Calculated properties

At the PET-OMAD-S+D3(BJ) (machine-learned potential) level, SiO2 (Fd-3m) (-1% biaxial strain in the (110) plane) shows a strain-induced change in total energy of 2.596 meV/atom and an average in-plane stress (tensile positive) of -2.449 GPa. According to CHGNet 0.3.0 (machine-learned potential), cinnabar-type CdTe (P3121) (-3% biaxial strain in the (10-10) plane) has a strain-induced change in total energy of 6.199 meV/atom and an average in-plane stress (tensile positive) of -1.058 GPa. According to GFN1-xTB (tight binding), Sn2Si3 (C2/m) (+2.4% shear strain between [001] and [010]) has a strain-induced change in total energy of 1.374 meV/atom and a shear component of the stress tensor of 0.738 GPa. According to PET-OMAD-S (machine-learned potential), monoclinic PdPtTe4 (#14) (uniaxial strain ∥ [001]: -1.2%) has a strain-induced change in total energy of 0.650 meV/atom and a uniaxial tensile stress (negative in compression) of -0.747 GPa. According to PBEsol, orthorhombic CuMgZn (#74) (uniaxial strain ∥ [100]: +3%) (remark: doubtful) has a strain-induced change in total energy of 5.969 meV/atom. At the PBEsol level, orthorhombic MgO10Sn4Zn (#38) ((001) biaxial strain, ε = -1%) shows a strain-induced change in total energy of 2.348 meV/atom and an average in-plane stress (tensile positive) of -2.623 GPa. At the rigid-ion Morse (force field) level, orthorhombic Mg3O4Zn (#47) (strained +2.25% in shear between [001] and [100]) shows a strain-induced change in total energy of 1.425 meV/atom and a shear component of the stress tensor of 2.161 GPa. At the revPBE level, Nb2O5 (Cmmm) (+2.4% uniaxial strain along [100], other dimensions held) (remark: doubtful: it includes the strain energy of another functional's geometry) shows a strain-induced change in total energy of -7.238 meV/atom. According to PET-MAD-S 1.6 (machine-learned potential), Ni2GeSi (Pmn21) (+1.5% uniaxial strain along [001], other dimensions held) has a strain-induced change in total energy of 1.666 meV/atom and a uniaxial tensile stress (negative in compression) of 2.804 GPa. According to EAM (force field), orthorhombic CoFeNiPt (#47) (under uniaxial strain of +2% in the [010] direction, other dimensions fixed) has a strain-induced change in total energy of 3.096 meV/atom and a uniaxial tensile stress (negative in compression) of 4.186 GPa. According to r2SCAN+D3(BJ)-ATM, rhombohedral MgO2Zn (#160) ((0001) in-plane biaxial strain of +2.4%, no out-of-plane cell relaxation) has a strain-induced change in total energy of 13.43 meV/atom and an average in-plane stress (tensile positive) of 7.288 GPa. According to PBE, orthorhombic AsInPSb (#25) ((010) biaxial strain, ε = +0.75%) has a strain-induced change in total energy of 0.637 meV/atom and an average in-plane stress (tensile positive) of 0.415 GPa.